DFT results

compound, symmetry, system, theory, result
AuInSn, P4_2/mmc, -, r2SCAN, ρ × λ parallel to the c axis 14.02 10⁻¹⁶ Ω m²
Ca2Pt3Zn, R-3m, -, r2SCAN, ρ × λ parallel to the c axis 16.55 10⁻¹⁶ Ω m²
Au2Pd2SnSb, R3m, -, r2SCAN, ρ × λ parallel to the c axis 20.73 10⁻¹⁶ Ω m²
LaZn4, I4/mmm, on the lattice of LaAu4, PBEsol, ρ × λ parallel to the c axis 16.14 10⁻¹⁶ Ω m²
Ta2ZrWC2, P3m1, on the lattice of Ta2NbWC2, PBEsol, ρ × λ parallel to the c axis 36.09 10⁻¹⁶ Ω m²
Ca2RhAuN, P4/mmm, -, r2SCAN, ρ × λ parallel to the c axis 6.476 10⁻¹⁶ Ω m²
Hf2GaAl3, R-3m, -, r2SCAN, ρ × λ parallel to the c axis 41.64 10⁻¹⁶ Ω m²
Au5Se, P-62m, -, r2SCAN, ρ × λ parallel to the c axis 14.90 10⁻¹⁶ Ω m²
ZrNi2Si2, I4/mmm, +0.75% uniaxial strain along [001], r2SCAN, ρ × λ parallel to the c axis 7.063 10⁻¹⁶ Ω m²
NiGeSb, R-3m, on the lattice of NiSnSb, r2SCAN, ρ × λ parallel to the c axis 10.13 10⁻¹⁶ Ω m²
WTiPd4, P4/mmm, -, r2SCAN, ρ × λ parallel to the c axis 19.67 10⁻¹⁶ Ω m²
RhIn2, I4/mcm, -, PBEsol, ρ × λ parallel to the c axis 14.71 10⁻¹⁶ Ω m²; VRH Poisson's ratio 0.304; aggregate compressional wave velocity VP 3.990 km/s; polycrystalline transverse sound velocity 2.118 km/s; Debye temperature derived from elastic moduli 261.6 K